- TiTa2Nb5 [I4/mmm]: DFT-HSE06 average DOS within approximately ±0.4 eV of the Fermi level 1.261 states/eV per atom
- TiTaSb [I4/mmm], neutral Ta antisite on the Ti site (TaTi), 30 atoms per supercell: HISS average DOS within approximately ±0.4 eV of the Fermi level 0.413 states/eV per atom
- CaYPTe [R3m]: DD-r²SCANH calculated band gap 1.30 eV
- Ir8Rh2Co [C2/m]: r²SCAN-L net magnetic moment μ 0.14 Bohr magnetons per atom
- TiRu2Ni3Al4 [P4mm]: SevenNet-l3i5 (machine-learned potential) modulus of rigidity (Hill average) 61.46 GPa, E_VRH 167.1 GPa, C11 257.5 GPa, C12 180.1 GPa, C13 154.9 GPa, C33 285.6 GPa
- BaPd5 [P6/mmm], La incorporated on the Ba sublattice (LaBa), 1 out of 6: v2-sregTM average DOS within approximately ±0.4 eV of the Fermi level 0.854 states/eV per atom
- L12 PtNi3 [Pm-3m], Ga substituting for Pt, 1 in 8: DFT-r2SCAN (remark: doubtful) net magnetic moment of the simulation cell (spin only) 20.71 Bohr magnetons
- AgSO4 [I-4]: DFT-PBEsol lowest optical-branch frequency at the BZ center (negative for an imaginary mode) -36.24 cm-1
- NaBaNb2O6 [Cmmm], neutral Nb self-interstitial (Nb_i), supercell size: 30 atoms, reference: pure elements: DFT-HSE06 (remark: doubtful: it includes the strain energy of another functional's geometry) ΔEf 3.46 eV
- zinc-blende ZnS [F-43m], Au substituting for Zn, 3.7% Au: DFT-PBEsol (remark: doubtful) net magnetic moment of the simulation cell (spin only) 0.244 Bohr magnetons, maximum site-projected spin moment 0.055 Bohr magnetons
- Ca4PdAg [P4/mcc]: DFT-HSE06 (remark: doubtful: it includes the strain energy of another functional's geometry) E_form -0.38 eV per atom
- Pt7Cu [Fm-3m], Ge incorporated on the Cu sublattice (GeCu), 1 out of 4: OFR2 (remark: doubtful: it includes the strain energy of another functional's geometry) substitution energy -0.35 eV